We ran r2SCAN's bands fitted to HSE06's (with spin-orbit coupling) on SnKSb (P3m1, #156) (temperature: 600, bands: hse06, carriers: electrons, doping: 19) and found that its band gap of the bands used, in HSE06 with spin-orbit coupling is 0.62 eV.
When In3TlS3 (Pnnm, #58) (temperature: 300, bands: hse06, carriers: electrons, doping: 19) is calculated with r2SCAN's bands fitted to HSE06's (with spin-orbit coupling), the band gap of the bands used, in HSE06 with spin-orbit coupling is 1.39 eV.
When TaAg3Te4 (P-43m, #215) (temperature: 900, bands: hse06, carriers: electrons, doping: 19) is calculated with r2SCAN's bands fitted to HSE06's (with spin-orbit coupling), the band gap of the bands used, in HSE06 with spin-orbit coupling is 1.75 eV.
We ran r2SCAN's bands fitted to HSE06's (with spin-orbit coupling) on GaRbP2 (P2_1, #4) (temperature: 900, bands: hse06, carriers: holes, doping: 19) and found that its band gap of the bands used, in HSE06 with spin-orbit coupling is 2.35 eV.
We ran r2SCAN's bands fitted to HSE06's (with spin-orbit coupling) on KGeSb (P6_3mc, #186) (temperature: 300, bands: hse06, carriers: electrons, doping: 19) and found that its band gap of the bands used, in HSE06 with spin-orbit coupling is 0.71 eV.
We ran r2SCAN's bands fitted to HSE06's (with spin-orbit coupling) on ordered Mg0.2Cd0.8Te (I-4m2, #119) and found that its band gap of the bands used, in HSE06 with spin-orbit coupling is 1.56 eV.
We ran r2SCAN's bands fitted to HSE06's (with spin-orbit coupling) on WTe2 (P6_3/mmc, #194) (temperature: 600, bands: hse06, carriers: holes, doping: 19) and found that its band gap of the bands used, in HSE06 with spin-orbit coupling is 0.82 eV.
We ran r2SCAN's bands fitted to HSE06's (with spin-orbit coupling) on MgAgLuTe3 (P6_3mc, #186) (temperature: 600, bands: hse06, carriers: electrons, doping: 19) and found that its band gap of the bands used, in HSE06 with spin-orbit coupling is 1.72 eV.
We ran r2SCAN's bands fitted to HSE06's (with spin-orbit coupling) on Cu2SiTe3 (Cmc2_1, #36) (temperature: 600, bands: hse06, carriers: holes, doping: 19) and found that its band gap of the bands used, in HSE06 with spin-orbit coupling is 0.64 eV.
When zinc-blende GaN (F-43m, #216) (temperature: 300, bands: hse06, carriers: holes, doping: 19) is calculated with r2SCAN's bands fitted to HSE06's (with spin-orbit coupling), the band gap of the bands used, in HSE06 with spin-orbit coupling is 3.00 eV.
We ran r2SCAN's bands fitted to HSE06's (with spin-orbit coupling) on Sb2Te2S (R3m, #160) (temperature: 300, bands: hse06, carriers: holes, doping: 19) and found that its band gap of the bands used, in HSE06 with spin-orbit coupling is 0.50 eV.
When CuPt-ordered In0.5Ga0.5P is calculated with r2SCAN's bands fitted to HSE06's (with spin-orbit coupling), the band gap of the bands used, in HSE06 with spin-orbit coupling is 1.46 eV.
When Sn2Na2Rb2Sb2BrCl (R3m, #160) is calculated with r2SCAN's bands fitted to HSE06's (with spin-orbit coupling), the band gap of the bands used, in HSE06 with spin-orbit coupling is 0.94 eV.
When stannite ZnCu2SiTe4 (temperature: 600, bands: hse06, carriers: holes, doping: 19) is calculated with r2SCAN's bands fitted to HSE06's (with spin-orbit coupling), the band gap of the bands used, in HSE06 with spin-orbit coupling is 0.83 eV.
When BaNiC2 (P41) (temperature: 600, bands: hse06, carriers: holes, doping: 19) is calculated with r2SCAN's bands fitted to HSE06's (with spin-orbit coupling), the band gap of the bands used, in HSE06 with spin-orbit coupling is 1.60 eV.
We ran r2SCAN's bands fitted to HSE06's (with spin-orbit coupling) on AlTlO3 (P6_3/mmc, #194) (temperature: 300, bands: hse06, carriers: electrons, doping: 19) and found that its band gap of the bands used, in HSE06 with spin-orbit coupling is 2.32 eV.